{"compound": "(100) slab in vacuum with 6 cation layers cleaved from bulk α-PbO2-type TiO2 (space group Pbcn)", "system": "indexed on a 4.5 × 5.5 × 4.9 Å cell, with 1 H2O taken up on each face per 27 Å² cell", "method": "r2SCAN+rVV10", "remark": "not checked against measurements", "magnitude of the lateral cation–anion polar displacement at the film's mid-thickness [Å]": 0.026, "absolute value of the out-of-plane polar displacement u_OOP (cations relative to anions, slab centre) [Å]": 0.000}
{"compound": "a free-standing (001) film of 6 cation layers cut from tetragonal (P42/nmc) HfO2", "system": "indexed on a 3.6 × 3.6 × 5.2 Å cell, with 1 × (O replaced by 2 Cl) on each face per 25 Å² cell", "method": "r2SCAN+rVV10", "remark": "not checked against measurements; it may have no barrier to the lower form; only metastable", "magnitude of the lateral cation–anion polar displacement at the film's mid-thickness [Å]": 0.127, "absolute value of the out-of-plane polar displacement u_OOP (cations relative to anions, slab centre) [Å]": 0.000}